First-principles data

Calculations on LaRuPbSi (space group P21/m) with DFT-HSE06 (remark: without LO-TO splitting) yield a top zone-centre optical mode of 394 cm-1.
With TM, we obtain for the Ti-Mo compound TiMo (space group P4/nmm, No. 129) a N(E) within ~0.2 eV of E_F of 1.399 states/eV per atom and an average Fermi velocity of 3.129 10⁵ m/s.